r²SCAN+rVV10 run on TaOCl2 (No. 12) finished: intralayer electron effective mass = 0.65 m₀, electron effective mass m_n* (density of states) = 1.5 m₀, effective conduction band density of states (300 K) = 4.5e+19 per cm³, energy separation between the two lowest conduction bands = 0.39 eV, valence-band hole effective mass = 19 m₀, effective hole mass in the layer plane = 21 m₀
r²SCAN+U run on RbKMnF6 (No. 216) finished: electron effective mass m_n* (density of states) = 4.5 m₀, effective conduction band density of states (300 K) = 2.4e+20 per cm³, E(next same-spin CB) − E(lowest CB) = 0.15 eV, separation between the spin-up and spin-down conduction band minima = 0.70 eV, valence-band hole effective mass = 22 m₀, effective hole mass for density of states calculations = 25 m₀
r²SCAN+rVV10 shifted to the HSE06 gap run on UHI2 (No. 160) finished: n(E ⊥ c) at 589 nm = 2.72, c-axis refractive index at 589 nm = 2.46
r²SCAN+rVV10 run on C16H12FIO2S (P-1) finished: electron effective mass m_n* (density of states) = 7.8 m₀, effective conduction band density of states (300 K) = 5.5e+20 per cm³, energy separation between the two lowest conduction bands = 0.01 eV, valence-band hole effective mass = 3.1 m₀, effective hole mass for density of states calculations = 4.5 m₀, effective density of states in the valence band at 300 K = 2.4e+20 per cm³
r²SCAN+rVV10 run on C10H18N2O5 (No. 4) finished: average C Bader charge = 0.56 e, average H Bader charge = 0.17 e, average O Bader charge = -1.26 e, average N Bader charge = -1.23 e
r2SCAN run on V2Fe3Ru3 (No. 160) finished: number of electrons in occupied 3d states per V atom = 3.8, occupied V 3d band center relative to the Fermi level = -2.52 eV, number of electrons in occupied 3d states per Fe atom = 6.6, occupied Fe 3d band center relative to the Fermi level = -3.13 eV, number of electrons in occupied 4d states per Ru atom = 7.4, occupied Ru 4d band center relative to the Fermi level = -3.04 eV
r2SCAN run on Ba2Pd6CuGe (No. 12) finished: absorption cross section per unit volume of a small sphere in water from 400 to 700 nm = 17 μm²/μm³, absorption cross section per unit volume of a small sphere in water from 700 to 1350 nm = 5.3 μm²/μm³
r²SCAN+rVV10 run on MgSbBr6 (No. 166) finished: closest Sb–Br contact distance = 2.69 Å, closest Mg–Br contact distance = 2.71 Å